With r²SCAN, we obtain for a Mg<sub>2</sub>Ga<sub>2</sub>Al<sub>3</sub>(110) slab [C2/m] (11.2 Å thin film) (remark: doubtful) a DOS near E<sub>F</sub> (about ±0.2 eV) of 0.311 states/eV per atom.

With r²SCAN, we obtain for an Ag<sub>4</sub>Sn(110) slab [I4/m] (9.2 Å thin film) a DOS near E<sub>F</sub> (about ±0.2 eV) of 0.290 states/eV per atom.

Calculations on a two-dimensional crystal of Nb<sub>2</sub>Se<sub>3</sub> [P3m1] (2L) with r²SCAN yield a DOS near E<sub>F</sub> (about ±0.2 eV) of 0.455 states/eV per atom.

Calculations on CaPtSiGe2 [I4mm] with PBEsol yield a DOS near E<sub>F</sub> (about ±0.2 eV) of 0.320 states/eV per atom, a Voigt–Reuss–Hill shear modulus of 32.99 GPa, a VRH-averaged elastic modulus E of 89.08 GPa, an elastic constant C<sub>11</sub> of 132.8 GPa, an elastic constant C<sub>12</sub> of 72.41 GPa and an elastic constant C<sub>13</sub> of 84.40 GPa.

With HSE06, we obtain for a (110) slab of YScAuAg (~10 Å thick, outermost Ag replaced by Zn) a DOS near E<sub>F</sub> (about ±0.2 eV) of 0.760 states/eV per atom.

Calculations on a two-dimensional crystal of Nb<sub>2</sub>MoSe<sub>6</sub> [C2/m] (thickness 1 layer) with rVV10 yield a DOS near E<sub>F</sub> (about ±0.2 eV) of 0.375 states/eV per atom.

Calculations on a TiNiAg(110) slab [I4mm] (6.7 Å thin film) with r²SCAN yield a DOS near E<sub>F</sub> (about ±0.2 eV) of 0.723 states/eV per atom.

Calculations on the (11-20) surface of Ti2GeN [R-3m] (4.5 Å film) with PBEsol yield a DOS near E<sub>F</sub> (about ±0.2 eV) of 0.778 states/eV per atom.

With r²SCAN, we obtain for the (010) surface of Au3In5Sb [Imm2] (13.9 Å film) (remark: doubtful) a DOS near E<sub>F</sub> (about ±0.2 eV) of 0.410 states/eV per atom.

With r²SCAN, we obtain for an AgCu<sub>3</sub>(001) slab [Imma] (22.1 Å thin film) (remark: doubtful) a DOS near E<sub>F</sub> (about ±0.2 eV) of 0.256 states/eV per atom.

With HSE12s, we obtain for the (110) surface of BaMg [P4/mmm] (12.2 Å film) a DOS near E<sub>F</sub> (about ±0.2 eV) of 0.909 states/eV per atom.

Calculations on the (101) surface of CeOBiS2 [P4/nmm] (7.8 Å film) with PBEsol yield a DOS near E<sub>F</sub> (about ±0.2 eV) of 1.607 states/eV per atom, a spin polarization near the Fermi level of 83.49 % and a maximum local spin moment of 0.584 μB.

With HSEsol, we obtain for a CaLa<sub>2</sub>Cu<sub>2</sub>O<sub>6</sub>(101) slab [I4/mmm] (11.1 Å thin film) a DOS near E<sub>F</sub> (about ±0.2 eV) of 0.132 states/eV per atom.

Calculations on a (001) slab of RuNiSi (approximately 10 Å thick, indexed in the ordered unit cell, with Pd on the outermost Ni sites) with PBEsol yield a DOS near E<sub>F</sub> (about ±0.2 eV) of 0.864 states/eV per atom.

Calculations on a (100) slab of NbPt (~9 Å thick, outermost Nb replaced by Ta) with PBEsol yield a DOS near E<sub>F</sub> (about ±0.2 eV) of 1.017 states/eV per atom.

Calculations on Ca<sub>2</sub>PtAu [P2<sub>1</sub>/m] with HISS yield a DOS near E<sub>F</sub> (about ±0.2 eV) of 0.266 states/eV per atom.